[BEEF-vdW on rev-vdW-DF2 geometries] bare Al(111) surface, ordered monolayer of the phosphonic acid C10H6F17O3P (R-PO(OH)2 → RPO3H* + ½ H2, R = 1H,1H,2H,2H-perfluorodecyl), surface density 2.42 molecules per nm², 1 in each cell (remark: not checked against measurements): φ (uncoated substrate) = 4.29 eV
[optB88-vdW on rev-vdW-DF2 geometries] bare Rh(111), ordered monolayer of the phosphonic acid C11H25O3P (R-PO(OH)2 → RPO3H* + ½ H2, R = undecyl), 4.02 molecules per nm², 1 per cell (remark: not checked against measurements; noisy by about 0.05 eV): φ (uncoated substrate) = 5.47 eV
[BEEF-vdW on rev-vdW-DF2 geometries] bare Ir(111) surface, ordered monolayer of the phosphonic acid C18H39O3P (R-PO(OH)2 → RPO3H* + ½ H2, R = octadecyl), surface density 3.93 molecules per nm², 1 in each cell (remark: not checked against measurements): φ (uncoated substrate) = 5.71 eV
[rev-vdW-DF2] bare Ag(111) surface, ordered monolayer of the thiol C7H8S (R-SH → RS* + ½ H2, R = benzyl), surface density 3.47 molecules per nm², 1 in each cell (remark: not checked against measurements): φ (uncoated substrate) = 4.81 eV